Simulation summary

crystal & space group & theory & average distance between Al and its 2 nearest neighbours [Å] \\
\hline
Sr$_4$Al$_5$Ga & Amm2, #38 & r2SCAN & 2.593 \\